Calculated properties

Q: What does HSE06 on r2SCAN geometries give for an O atom (bonded to 3 In and 1 Ga; 3.31 Å from the defect) at interstitial H (charge -1; as H on metal; nearest metals Ga at 1.7 Å, In at 1.9 Å, In at 2.9 Å, In at 3.2 Å and Ga at 3.6 Å) in a-InGaO (In:Ga = 2:1) (remark: such values missed their lab check; a learned potential made the glass; usually not the lowest form at this charge; the sign means little, as η is near 1)?
A: The quadrupole coupling C_Q of ¹⁷O is -2.05 MHz.

Task: estimate the LAK on r2SCAN geometries result for an O atom (bonded to 2 Ga and 1 Zn; 3.90 Å from the defect) at an O vacancy holding one H (charge -1; as H on metal; the missing O was bonded to 1 In, 1 Ga and 2 Zn; nearest metals In at 1.6 Å, Ga at 1.6 Å, Zn at 2.5 Å, Ga at 2.9 Å and Zn at 2.9 Å) in amorphous In-Ga-Zn-O (In:Ga:Zn = 1:1:2) (remark: such values missed their lab check; a learned potential made the glass; metals trap two of the electrons, and in HSE06 such forms are almost never as stable as charge +1).
Answer: quadrupole coupling C_Q of ¹⁷O 4.93 MHz

Task: estimate the LAK on r2SCAN geometries result for an O atom (bonded to 4 Zn at 1.96 to 2.03 Å) (the 3rd highest in coupling of 3 such) in amorphous Ga-Zn oxide (Ga:Zn = 1:5) (defect-free, quenched sample 7) (remark: such values missed their lab check; a learned potential made the glass).
Answer: quadrupole coupling C_Q of ¹⁷O -2.45 MHz

Q: What does HSE06 on r2SCAN geometries give for an O atom (bonded to 2 In and 2 Zn; 3.44 Å from the defect) at an O vacancy holding one H (charge +1; as H on metal; the missing O was bonded to 3 In; nearest metals In at 2.1 Å, In at 2.2 Å, In at 2.5 Å, Zn at 3.1 Å and Zn at 3.1 Å) in a-InZnO (In:Zn = 2:1) (remark: such values missed their lab check; a learned potential made the glass; the sign means little, as η is near 1)?
A: The quadrupole coupling C_Q of ¹⁷O is 1.98 MHz.

Task: estimate the r²SCAN result for an O atom (bonded to 4 In; 3.71 Å from the defect) at interstitial H (charge -1; as H on metal; nearest metals In at 1.8 Å, In at 2.3 Å, In at 2.4 Å, In at 3.6 Å and In at 3.7 Å) in a-InZnO (In:Zn = 5:1) (remark: such values missed their lab check; a learned potential made the glass; usually not the lowest form at this charge; includes a lasting rearrangement of the glass).
Answer: quadrupole coupling C_Q of ¹⁷O 2.46 MHz and field-gradient asymmetry η 0.54

Task: estimate the HSE06 on r2SCAN geometries result for an O atom (bonded to 2 Ga and 2 Zn; 3.06 Å from the defect) at interstitial H (charge -1; as H on metal; nearest metals Zn at 1.6 Å, Zn at 1.7 Å, Zn at 2.8 Å, Ga at 3.0 Å and Zn at 3.1 Å) in amorphous Ga-Zn oxide (Ga:Zn = 2:1) (remark: such values missed their lab check; a learned potential made the glass; usually not the lowest form at this charge).
Answer: quadrupole coupling C_Q of ¹⁷O -1.60 MHz

Task: estimate the LAK on r2SCAN geometries result for an O atom (bonded to 3 Ga; 2.67 Å from the defect) at an O vacancy holding one H (charge -1; as H on metal; the missing O was bonded to 2 Ga and 1 Zn; nearest metals Ga at 1.4 Å, Ga at 1.8 Å, Zn at 2.8 Å, Ga at 3.2 Å and Ga at 3.3 Å) in a-GaZnO (Ga:Zn = 5:1) (remark: such values missed their lab check; a learned potential made the glass; metals trap two of the electrons).
Answer: quadrupole coupling C_Q of ¹⁷O 5.38 MHz

Task: estimate the HSE06 on r2SCAN geometries result for an O atom (bonded to 1 In, 1 Ga and 2 Zn; 3.21 Å from the defect) at an O vacancy with one H 4.3 Å away (charge +1; as H on metal; the missing O was bonded to 3 Ga and 1 Zn; the metals nearest to the vacant site are Ga at 2.1 Å, Zn at 2.2 Å, Ga at 2.4 Å, Ga at 2.5 Å and Ga at 3.1 Å) in InGaZnO₄ in a low-density amorphous state at 5.53 g/cm³ (remark: such values missed their lab check; a learned potential made the glass; the structure isn't a minimum in HSE06).
Answer: quadrupole coupling C_Q of ¹⁷O 2.10 MHz

Task: estimate the LAK on r2SCAN geometries result for an O atom (bonded to 1 In and 2 Ga; 3.09 Å from the defect) at an O vacancy holding one H (charge -1; as H on metal; the missing O was bonded to 4 In; nearest metals In at 1.7 Å, In at 2.3 Å, In at 2.4 Å, In at 2.7 Å and In at 3.2 Å) in a-InGaO (In:Ga = 3:1) (remark: such values missed their lab check; a learned potential made the glass; it may ionize in a larger cell; metals trap two of the electrons, and in HSE06 such forms are almost never as stable as charge +1).
Answer: quadrupole coupling C_Q of ¹⁷O 4.78 MHz

Task: estimate the LAK on r2SCAN geometries result for an O atom (bonded to 4 Zn; 2.76 Å from the defect) at an O vacancy holding two H (charge 0; as two H on metals; the missing O was bonded to 1 In, 1 Ga and 2 Zn; nearest metals Ga at 1.8 Å, Zn at 2.1 Å, In at 2.4 Å, Zn at 2.6 Å and Ga at 3.3 Å) in amorphous In-Ga-Zn-O (In:Ga:Zn = 1:1:4) (remark: such values missed their lab check; a learned potential made the glass).
Answer: quadrupole coupling C_Q of ¹⁷O 1.36 MHz

Task: estimate the r²SCAN result for an O atom (bonded to 1 In and 3 Zn; 3.16 Å from the defect) at an O vacancy holding one H (charge +1; as H on metal; the missing O was bonded to 2 In and 2 Zn; nearest metals Zn at 1.9 Å, In at 2.3 Å, Zn at 2.6 Å, In at 2.7 Å and Zn at 3.1 Å) in amorphous In-Zn oxide (In:Zn = 1:2) (remark: such values missed their lab check; a learned potential made the glass).
Answer: quadrupole coupling C_Q of ¹⁷O -2.29 MHz and field-gradient asymmetry η 0.66

Q: What does LAK on r2SCAN geometries give for an O atom (bonded to 3 Ga; 2.59 Å from the defect) at an O vacancy holding two H (charge +2; as one H on metal and a hydroxyl; the missing O was bonded to 3 Ga; nearest metals Ga at 1.9 Å, Ga at 2.3 Å, Ga at 2.5 Å, Ga at 2.7 Å and Ga at 2.9 Å) in amorphous Ga₂O₃ (remark: such values missed their lab check; a learned potential made the glass)?
A: The quadrupole coupling C_Q of ¹⁷O is 4.60 MHz.